HSE06 run on monoclinic hafnium oxide, strontium-lithium pair (Sr_Hf–Liᵢ), net spin 0 μB at charge +1 and 1 μB at charge 0 (remark: one charge is never the lowest (negative U); the carrier changes its orbital on the way; one vibration describes it poorly; from an extrapolated curve; such barriers missed their lab check, and real ones can be far lower) finished: classical barrier for electron capture at charge state +1 (configuration-coordinate diagram) = 0.00 eV, non-radiative electron-capture barrier by Marcus theory, starting from charge state +1 = 0.07 eV
rev-vdW-DF2 run on α-cristobalite SiO2(101) with 4.9 single silanols per nm², band of the antisymmetric C-H stretch of CH3 bonded to C (4 modes per cell) at the reacting site after the step O-SiMe3* + AlMe2(OiPr) → O-AlMe(OiPr)* + SiMe4 (earlier: SiMe3(NMe2) binds at O-H and loses NMe2 as HNMe2), 1.6 nm² cell (remark: the product may have lower forms) finished: d_avg of the bonds involved in the stretching mode = 1.102 angstrom
PBEsol run on hydroxylated α-Al2O3(0001), with 15.3 bridging OH per nm², band of the antisymmetric Al-O stretch of OH bonded to two Al (one mode per cell) at the reacting site after the step O-H* + O-HfCl3* → (O)2HfCl2* + HCl (earlier: HfCl4 binds at O-H and loses Cl as HCl), 1.4 nm² cell (remark: such values missed their lab check in r2SCAN+rVV10; the product may have lower forms; less sure, as it couples to atoms that were held) finished: harmonic vibrational wavenumber ν̃ = 600 cm⁻¹
HSE06 run on HfZrO4 (Pc), Ta on Hf's site next to interstitial O, an ordered alloy, in its lowest form at each charge (remark: the supercell may bias an open shell's anisotropy; it may have changed its form; not checked against measurements) finished: CTL (-1/-2) referenced to the valence band edge, -2% in-plane biaxial strain on (001) = 5.084 eV
rev-vdW-DF2 run on Si(111), with one H on each top Si atom, band of the scissor of CH2 bonded to C and N (mixed with the antisymmetric deformation of CH3 bonded to C; 2 modes per cell) at the reacting site after the step Si-H* + Hf(NEtMe)4 → Si-Hf(NEtMe)3* + HNEtMe, 1.2 nm² cell (remark: not checked against measurements; the product may have lower forms) finished: infrared intensity per cell for polarization perpendicular to the surface = 0.7 km/mol